First-principles data

The reaction Mo(NMe2)3* + H2 → MoH(NMe2)2* + HNMe2 on methylated amorphous SiO2 (a model of SiOCH), with 2.8 Si-CH3 and 1.4 OH per nm², carrying the product of O-H* + Mo(NMe2)4 → O-Mo(NMe2)3* + HNMe2 (1.45 nm² cell) was studied in r2SCAN+rVV10 (remark: not checked against measurements; one patch of a glass that a learned potential made; the reference surface isn't in its lowest form; the reference surface relaxed to a lower form; the slab may have a lower form), where its energy of the transition state with respect to the separated reactants equals 0.90 eV.
The reaction Ru(EtCp)2 → C14H17Ru* + H* (by C-H scission; Ru(EtCp)2 = bis(ethylcyclopentadienyl)ruthenium) at a full inhibitor layer of p-toluidine (bound by toluidine → C7H8N* + ½ H2; 1.9 per nm²) on clean Ru(0001) (supercell area of 1.57 nm²) was studied in r2SCAN+rVV10 (remark: not checked against measurements), where its energy of the transition state with respect to the separated reactants equals 0.80 eV, its activation energy from the adsorbed state equals 1.68 eV, its ETS(inhibited) − ETS(uninhibited), each at its best site equals 3.09 eV and its ΔE_rxn (separated reactants → adsorbed products) equals 0.22 eV.
The reaction Mo(cht)(CO)3 → C10H7MoO3* + H* (by C-H scission, on the surface's metal atoms; Mo(cht)(CO)3 = tricarbonyl(cycloheptatriene)molybdenum) at a full inhibitor layer of acetylacetone (enol) (bound by Hacac → C5H7O2* + ½ H2; 3.4 per nm²), less one molecule per cell, on clean TiN(100) (supercell area of 1.78 nm²) was studied in r2SCAN+rVV10 (remark: not checked against measurements; a product has no bond to the surface, and might desorb), where its ΔE_rxn (separated reactants → adsorbed products) equals 0.40 eV.
Within r2SCAN+rVV10, the reaction Ru(cymene)(chd·H)* + H2 → RuH(cymene)(chd·H)* + H* (with that H on an atom that held the fragment) on product state of O-H* + Ru(cymene)(chd) → O-Ru(cymene)(chd·H)* on amorphous HfO2 with 6.7 OH per nm² (supercell area of 1.19 nm²) (remark: not checked against measurements; a lower path may exist; one patch of a glass that a learned potential made) is found to have an activation energy from the adsorbed state of 1.66 eV and an energy of the transition state with respect to the separated reactants of 1.53 eV.
The reaction [C4H9S]* + Al(iBu)3 → iBu* + [C4H9S]Al(iBu)2 (Al(iBu)3 = triisobutylaluminium) at a full inhibitor layer of butanethiol (bound by BuSH → C4H9S* + ½ H2; 6.1 per nm²), less one molecule per cell, on clean W(110) (supercell area 1.48 nm², p_gas = 10 Pa) was studied in transition-state theory on r2SCAN+rVV10 (remark: not checked against measurements; from a constrained structure, not a true saddle; the reference layer relaxed to a lower form; with estimated vibrations), where its log10 of the attempt frequency for reaction from the adsorbed state in s⁻¹ at 250 °C equals 11.8 and its log10 of the first-order rate constant for reaction of the adsorbed species, in s⁻¹, at 250 °C equals -28.5.
Within r2SCAN+rVV10, the reaction HfCl4 → HfCl3* + Cl* at a full inhibitor layer of 1-hexene (bound by BuCHCH2 → C6H11* + ½ H2; 2.7 per nm²) on clean Cu(111) (supercell area of 1.48 nm²) (remark: the inhibitors move aside, over an unknown barrier) is found to have a length of the reacting Hf–Cl bond in the transition-state structure of 3.18 Å, a length of the reacting Hf–Cu bond in the transition-state structure of 3.17 Å and a length of the reacting Cl–Cu bond in the transition-state structure of 2.42 Å.